{"compound": "SrSn2Ge2", "space_group": "P-3m1", "system": "(10-11) surface, 10.6 Å film", "method": "DFT-LDA", "electron work function [eV]": 3.86}
{"compound": "RuY₃Ba", "system": "(001) slab, ~13 Å thick, indexed on the ordered crystal's axes, outermost Ba replaced by Sr", "method": "GGA-PBEsol", "electron work function [eV]": 2.94}
{"compound": "(1 0 0)-oriented tetragonal CuAgBaSb₂ surface", "space_group": "P4/nmm", "system": "t_film = 4.7 Å", "method": "HISS", "electron work function [eV]": 3.86}
{"compound": "Sc3TaNb2C6", "space_group": "C2/m", "system": "(010) surface, 4.8 Å film", "method": "HSE06 hybrid DFT", "electron work function [eV]": 3.91}
{"compound": "(1 1 0)-oriented tetragonal RuZr₄ surface", "space_group": "I4/m", "system": "t_film = 11.0 Å", "method": "r2SCAN meta-GGA", "electron work function [eV]": 3.59}
{"compound": "(1 0 0)-oriented tetragonal PdRhLaSi₂ surface", "space_group": "I4̄m2", "system": "t_film = 8.3 Å", "method": "GGA-PBEsol", "electron work function [eV]": 4.04}
{"compound": "Zr5In3", "system": "(110) film, about 8 Å thick ({101} on the underlying tetragonal axes)", "method": "HSE06 hybrid DFT", "electron work function [eV]": 4.20}
{"compound": "(112̄0)-oriented hexagonal GaNiLa surface", "space_group": "P6₃/mmc", "system": "t_film = 4.3 Å", "method": "r2SCAN meta-GGA", "electron work function [eV]": 3.52}
{"compound": "RhCu2Al3", "space_group": "P-3m1", "system": "(11-20) surface, 8.4 Å film", "method": "HSE06 hybrid DFT", "electron work function [eV]": 4.69}
{"compound": "(1 0 0)-oriented orthorhombic GaPd₂Y surface", "space_group": "Pnma", "system": "t_film = 7.3 Å", "method": "r2SCAN+D3(BJ)-ATM", "electron work function [eV]": 4.30}
{"compound": "(101̄0)-oriented hexagonal Sc₂MgN surface", "space_group": "P6₃/mmc", "system": "t_film = 13.9 Å", "method": "r2SCAN+rVV10", "electron work function [eV]": 3.31}
{"compound": "(1 1 0)-oriented cubic AgPdSc₂ surface", "space_group": "Fm3̄m", "system": "t_film = 7.0 Å", "method": "r2SCAN meta-GGA", "electron work function [eV]": 3.51}